Simulation summary

Within r2SCAN+U, VO (P6$_{3}$/mmc) is found to have a lead of parallel spins over the best other order of -404.7 meV per magnetic atom. Sr2CrRuO6 (Cmc21) was studied in r2SCAN+U, where its lead of parallel spins over the best other order equals -270 meV per magnetic atom. Within r2SCAN+U, Sr2CrVO6 (Fm-3m) is found to have a lead of parallel spins over the best other order of -56.1 meV per magnetic atom. Within DFT-r2SCAN, Ba$_{4}$MnO$_{5}$ (Pmmn) is found to have a lead of parallel spins over the best other order of -80 meV per magnetic atom. K$_{2}$CuMnF$_{6}$ (Cmc2$_{1}$) was studied in r2SCAN+U, where its lead of parallel spins over the best other order equals -94 meV per magnetic atom. SrCrO$_{2}$ (Amm2) was studied in r2SCAN+U, where its lead of parallel spins over the best other order equals -244.6 meV per magnetic atom. CrOsO4 (I41md) was studied in r2SCAN+U, where its lead of parallel spins over the best other order equals -54 meV per magnetic atom. VBr3 (C2/m) was studied in r2SCAN+U+rVV10 (remark: the magnetic order is undecided), where its lead of parallel spins over the best other order equals 0.0 meV per magnetic atom. Within DFT-r2SCAN, MnCoSi (P-62m) is found to have a lead of parallel spins over the best other order of 94 meV per magnetic atom. Co$_{2}$O(PO$_{4}$) (C2/c) was studied in r2SCAN+U, where its lead of parallel spins over the best other order equals -116 meV per magnetic atom. Within r2SCAN+rVV10, CaGdAgS$_{3}$ (C2/m) is found to have a lead of parallel spins over the best other order of -2 meV per magnetic atom. Within DFT-r2SCAN, Mg$_{3}$Ni$_{4}$O$_{8}$ (R-3m) is found to have a lead of parallel spins over the best other order of -3 meV per magnetic atom. Ba$_{4}$Co$_{2}$Sc$_{2}$O$_{11}$ (R-3m) was studied in r2SCAN+U, where its lead of parallel spins over the best other order equals -10.2 meV per magnetic atom. Within r2SCAN+rVV10, InVBr3 (Cmcm) is found to have a lead of parallel spins over the best other order of -126.5 meV per magnetic atom. double perovskite La$_{2}$CoMnO$_{6}$ (P2$_{1}$/c) was studied in DFT-PBE, where its lead of parallel spins over the best other order equals 13 meV per magnetic atom. FeTcF$_{7}$ (P-1) was studied in r2SCAN+U, where its lead of parallel spins over the best other order equals -84 meV per magnetic atom. Cs2Cr3S4 (Cm) was studied in r2SCAN+rVV10 (remark: the magnetic order is undecided), where its lead of parallel spins over the best other order equals -191 meV per magnetic atom. Within r2SCAN+rVV10, Cu$_{2}$ZnO$_{3}$ (F222) is found to have a lead of parallel spins over the best other order of -26 meV per magnetic atom. Within r2SCAN+U, FeOsO4 (P21/c) is found to have a lead of parallel spins over the best other order of -70 meV per magnetic atom. Within DFT-r2SCAN, LiTiVF$_{6}$ (C2/c) is found to have a lead of parallel spins over the best other order of -0.7 meV per magnetic atom. Mn2Ge3O8 (P63/mmc) was studied in r2SCAN+U+rVV10, where its lead of parallel spins over the best other order equals -3.2 meV per magnetic atom. Within DFT-r2SCAN, NiPd$_{3}$Zn (P4/nmm) (remark: the magnetic order is undecided) is found to have a lead of parallel spins over the best other order of 0.0 meV per magnetic atom. RbFeBrCl2 (Ibam) was studied in DFT-r2SCAN, where its lead of parallel spins over the best other order equals -89 meV per magnetic atom. Cs$_{3}$CoS$_{3}$ (C2/c) was studied in DFT-r2SCAN, where its lead of parallel spins over the best other order equals -8 meV per magnetic atom.